DFT results

gas-phase reaction RuO₃F⁻ → RuO₂F + O⁻
functional: ωB97M-V//ωB97X-D3(BJ)
remark: not checked against measurements; unsure, as CCSD(T) disagrees
dissociation energy at 0 K: 5.10 eV

gas-phase dissociation Rh(EtCp)(C2H4)⁺ → Rh(EtCp)⁺ + C2H4
functional: ωB97M-V//ωB97X-D3(BJ)
remark: not checked against measurements
dissociation energy at 0 K: 1.61 eV

the gas-phase dissociation Pd(hfac)⁺ → Pd + hfac⁺ (rearranged), hfac: hexafluoroacetylacetonato
functional: ωB97M-V//ωB97X-D3(BJ)
remark: not checked against measurements
dissociation energy at 0 K: 3.87 eV

gas-phase dissociation Al(OEt)⁺ → Al⁺ + OEt
functional: ωB97M-V//ωB97X-D3(BJ)
remark: not checked against measurements; a structure keeps a stray imaginary mode
dissociation energy at 0 K: 1.95 eV

gas-phase dissociation Cu(NEtMe)⁺ → Cu⁺ + NEtMe
functional: ωB97M-V//ωB97X-D3(BJ)
remark: not checked against measurements
dissociation energy at 0 K: 3.00 eV

gas-phase dissociation InH3(PMe3)⁻ (in loosely held pieces) → InH3⁻ + PMe3
functional: ωB97M-V//ωB97X-D3(BJ)
remark: not checked against measurements; the ion is at best metastable; a dipole-bound anion wouldn't show in this basis
dissociation energy at 0 K: 0.26 eV

gas-phase dissociation SiMe3(NHtBu)⁺ → SiMe3⁺ + NHtBu
functional: ωB97M-V//ωB97X-D3(BJ)
remark: not checked against measurements
dissociation energy at 0 K: 2.65 eV

gas-phase dissociation SiPh(OMe)2⁺ → Si(OMe)2⁺ + Ph
functional: ωB97M-V//ωB97X-D3(BJ)
remark: not checked against measurements
dissociation energy at 0 K: 5.04 eV

gas-phase dissociation Ti(NHMe)(OMe)3⁻ → Ti(OMe)3⁻ + NHMe
functional: ωB97M-V//ωB97X-D3(BJ)
remark: not checked against measurements
dissociation energy at 0 K: 3.44 eV

gas-phase dissociation IrCp(CO)(SMe2)⁻ (in loosely held pieces) → Ir(CO)(SMe2) + Cp⁻
functional: ωB97M-V//ωB97X-D3(BJ)
remark: not checked against measurements; the ion is at best metastable; a dipole-bound anion wouldn't show in this basis
dissociation energy at 0 K: 1.58 eV

gas-phase dissociation GeCl2(OMe)⁺ → GeCl(OMe)⁺ + Cl
functional: ωB97M-V//ωB97X-D3(BJ)
remark: not checked against measurements
dissociation energy at 0 K: 3.45 eV

the gas-phase dissociation RhMeCl2⁺ → RhMeCl + Cl⁺
functional: ωB97M-V//ωB97X-D3(BJ)
remark: not checked against measurements; a ground state's spin is unsure
dissociation energy at 0 K: 6.33 eV

gas-phase dissociation TaCl4(StBu)⁻ → TaCl4 + StBu⁻
functional: ωB97M-V//ωB97X-D3(BJ)
remark: not checked against measurements
dissociation energy at 0 K: 3.22 eV

the gas-phase dissociation RhCl4⁺ → RhCl3⁺ + Cl
functional: ωB97M-V//ωB97X-D3(BJ)
remark: not checked against measurements; a ground state's spin is unsure
dissociation energy at 0 K: 2.09 eV

the gas-phase dissociation WCl(OH)⁺ → W(OH)⁺ + Cl
functional: ωB97M-V//ωB97X-D3(BJ)
remark: not checked against measurements
dissociation energy at 0 K: 4.70 eV

H loss from RhH(CO)₃⁺ to give Rh(CO)₃⁺ in the gas phase
functional: ωB97M-V//ωB97X-D3(BJ)
remark: not checked against measurements
dissociation energy at 0 K: 2.15 eV

the gas-phase dissociation SiPh(OMe)⁺ → Si(OMe)⁺ + Ph
functional: ωB97M-V//ωB97X-D3(BJ)
remark: not checked against measurements
dissociation energy at 0 K: 2.04 eV

gas-phase dissociation CF3OO⁺ (in loosely held pieces) → CF3O⁺ (much stretched) + O, parent molecule: trifluoromethylperoxyl radical
functional: ωB97M-V//ωB97X-D3(BJ)
remark: not checked against measurements; DFT may falsely share the charge between the ion's pieces
dissociation energy at 0 K: 5.01 eV

F loss from AsOF₃⁺ to give AsOF₂⁺ in the gas phase
functional: ωB97M-V//ωB97X-D3(BJ)
remark: not checked against measurements
dissociation energy at 0 K: 3.19 eV

gas-phase dissociation WCp⁻ → W⁻ + Cp
functional: ωB97M-V//ωB97X-D3(BJ)
remark: not checked against measurements; a ground state's spin is unsure
dissociation energy at 0 K: 3.11 eV

gas-phase dissociation Ru(EtCp)Me(CO)2⁻ → RuMe(CO)2 + EtCp⁻
functional: ωB97M-V//ωB97X-D3(BJ)
remark: not checked against measurements
dissociation energy at 0 K: 2.60 eV

gas-phase dissociation Zn(OH)(Me-amd)⁺ → Zn(Me-amd) + OH⁺, Me-amd: N,N'-dimethylacetamidinato
functional: ωB97M-V//ωB97X-D3(BJ)
remark: not checked against measurements
dissociation energy at 0 K: 9.60 eV

Co⁻ formation from gas-phase CoO⁻ by oxygen atom loss
functional: ωB97M-V//ωB97X-D3(BJ)
remark: not checked against measurements; unsure, as CCSD(T) disagrees; a ground state's spin is unsure
dissociation energy at 0 K: 4.58 eV

the gas-phase dissociation SiH(NSi2H6)⁺ → SiH⁺ + NSi2H6
functional: ωB97M-V//ωB97X-D3(BJ)
remark: not checked against measurements
dissociation energy at 0 K: 4.24 eV